We ran r2SCAN+U on Li2Fe3SbO8 (Cc) and found that its volume per atom is 10.6 Å3/atom.